Simulation summary

AgAlTe2 (space group I-42d), Mo substituting for Al, 1 in 8; DFT (PBEsol); M_tot per cell: 1 μ_B; maximum site-projected spin moment: 0.694 μ_B
Ba2RuInO6 (space group No. 225), Cd at the In position, substituted fraction x = 1/4; TM (remark: not the ground state); M_tot per cell: 11 μ_B; maximum site-projected spin moment: 1.919 μ_B
VSn3S6Se2 (space group No. 8), neutral missing Sn atom (next to 4 S and 2 Se), 24-atom simulation cell; r2SCAN meta-GGA; M_tot per cell: 0.000 μ_B; maximum site-projected spin moment: 0.000 μ_B
LaTa3O9 (space group No. 62), neutral Ta-on-La antisite, 52-atom simulation cell; r²SCAN+rVV10 (remark: doubtful: the moment doesn't fit the electron count, so bands are partly filled on this k-mesh); M_tot per cell: 1.073 μ_B; maximum site-projected spin moment: 0.478 μ_B
MgNi2IrO6 (space group No. 146), Pt at the Ni position (site 1 of 2), substituted fraction x = 1/8; r²SCAN+rVV10; M_tot per cell: 11.98 μ_B; maximum site-projected spin moment: 1.415 μ_B
lithium niobate-type MgTiO3, Sc at the Ti position, substituted fraction x = 1/8; DFT-LDA; M_tot per cell: 0.952 μ_B; maximum site-projected spin moment: 0.133 μ_B
GaAl6P4As3 (space group No. 44), Si at the P position (site 2 of 2), substituted fraction x = 1/8; r²SCAN-L (remark: doubtful: the run may have ended in a false, metastable or unconverged electronic or spin state); M_tot per cell: 0.261 μ_B; maximum site-projected spin moment: 0.038 μ_B
CaO (space group No. 194), P at the O position, substituted fraction x = 1/16; r2SCAN meta-GGA; M_tot per cell: 1 μ_B
alpha-Mg2C3, Fe at the Mg position, substituted fraction x = 1/16; PBEsol+SOC; M_tot per cell: 3.999 μ_B; maximum site-projected spin moment: 3.157 μ_B; maximum absolute site-resolved orbital moment m_orb: 0.117 μ_B
ZnGa2O4 spinel, Na at the Zn position, substituted fraction x = 1/8; DFT (PBEsol); M_tot per cell: 0.954 μ_B; maximum site-projected spin moment: 0.061 μ_B
MgSc2MoO6 (space group No. 146), neutral Sc interstitial, 40-atom simulation cell; DFT (PBEsol); M_tot per cell: 9 μ_B; maximum site-projected spin moment: 1.364 μ_B
CsCdZn3As3 (space group No. 25), neutral Zn interstitial, 32-atom simulation cell; DFT-LDA (remark: doubtful); M_tot per cell: 0.000 μ_B